We ran r2SCAN + SOC on LiTa<sub>2</sub>SbO<sub>8</sub> in Cmmm and found that its valence-band spin splitting Δ<sub>v</sub> is 0.00 meV, its coefficient α of the SOC-induced valence-band spin splitting is 0.00 eV Å, its spin-orbit-induced spin splitting in the conduction band is 0.00 meV and its k-linear conduction-band spin-splitting coefficient is 0.00 eV Å. When YbPt<sub>2</sub>Si<sub>2</sub> in I4/mmm is calculated with DFT (r2SCAN) (remark: elastically unstable), the mass density is 12 g/cc.